Calculated properties

crystal & symmetry & case & method & calculated energy band gap [eV] \\
\hline
ThZrCl8 & I-4 & start: HSE06 & GW (G₀W₀@HSE06) & 5.11 \\
Li3ScBi2 & Pn-3m & - & HSE & 1.05 \\